Calculated properties

Au2Al, (110)-oriented film, approximately 10 Å thick, with Hg on the outermost Au sites by DFT-PBEsol -> work function φ 4.6 eV
niobium (No. 66), (0 0 1) surface, slab thickness = 4.8 Å by DFT-r2SCAN -> surface energy per unit area 2.1 J m-2; vs experiment: Nb (Im-3m): mean surface energy = 2.1 J/m² (high temperature, near melting point)
AuInTe2 (No. 49), two-dimensional crystal, thickness 1 layer by HISS -> calculated minimum vertical band gap 3.175 eV
CaRuBN (No. 129) by DFT-r2SCAN -> cell volume per atom 13 Å³/atom
Rh2CuGe (No. 225), substitutional iron impurity at the rhodium site, substitution level 1/16 by DFT-r2SCAN -> spin polarisation in the vicinity of the Fermi level -19.60 %, total spin magnetic moment of the cell 3.055 μ_B, largest atomic spin magnetic moment 3.039 μ_B
CaAuAl2 (Cmcm) by DFT-PBEsol -> formation enthalpy -0.6 eV per atom
TaVMo2O11 (No. 160) by rev-vdW-DF2 -> formation enthalpy -2.3 eV per atom
Ba2LaTaO6 (No. 12) by DFT-HSE06 -> calculated widest band gap in the vicinity of the Fermi level 5.120 eV, calculated E_LUMO − E_HOMO 5.120 eV
ZnMoN2 (No. 194), (11-20) surface, slab thickness = 7.2 Å by DFT-r2SCAN -> valence band maximum below the vacuum level 4.0 eV
Rh2B (No. 62), (0 1 0) surface, slab thickness = 3.8 Å by SG4 -> work function φ 4.7 eV
Ca2InGa3Al4 (No. 115), neutral missing gallium atom (4-fold site), 40-site supercell by DFT-r2SCAN -> DOS within ~0.4 eV of E_F 0.256 states/eV per atom
Zr2Ti2CrN5 (No. 107), neutral missing zirconium atom (site 2 of 2), 50-atom cell, chemical potentials of the pure elements by MACE-MPA-0 (machine-learned potential) (remark: not the ground state) -> defect formation energy 2.8 eV
ZrTi3Zn8 (No. 156), neutral missing zinc atom (site 1 of 4), 36-atom cell, chemical potentials of the pure elements by DFT-r2SCAN -> defect formation energy 1.8 eV
MgBeCd2Te4 (No. 8), (0 1 0) surface, slab thickness = 8.8 Å by DFT-r2SCAN -> calculated minimum vertical band gap 2.381 eV
RbKI2O6 (Pm), neutral O vacancy (1-fold site), 30-atom cell by AM05 -> calculated widest band gap in the vicinity of the Fermi level 1.826 eV, calculated E_LUMO − E_HOMO 1.826 eV
MnFe2CoNi2 (No. 99), (1 1 0) surface, slab thickness = 3.5 Å by HSEsol (remark: doubtful: it includes the strain energy of another functional's geometry) -> surface energy per unit area 1.7 J m-2
Hf2Ni2AlSb (No. 122) by DFT-r2SCAN -> m_h* (harmonic average over directions) 0.874 mₑ
Y2Ir3AuSi4 (No. 21) by vdW-DF-cx -> DOS within ~0.4 eV of E_F 0.526 states/eV per atom
TiIr4Zn2Ga (No. 123), substitutional zirconium impurity at the titanium site, substitution level 1/4 by PET-OMat-S (machine-learned potential) -> substitution energy 0.2 eV
Li2O (P42/mnm), (001) surface, 13.8 Å film by DFT (LDA) (remark: doubtful: it includes the strain energy of another functional's geometry) -> surface energy per unit area 1.3 J m-2
CaTi2O4 (No. 63) by PBEsol+DMFT -> largest screened d-shell local moment in the paramagnetic phase 0.227 μ_B, largest instantaneous d-shell moment m_inst 1.335 μ_B
La2ZrScBiSb (No. 44) by HSEsol -> calculated band gap 0.0 eV
Sr2Ru3O8 (No. 12), (1 1 0) surface, slab thickness = 10.8 Å by HISS -> largest atomic spin magnetic moment 1.394 μ_B
Hf5ZrAlAs2 (Amm2) by DFT-HSE06 -> formation enthalpy -0.7 eV per atom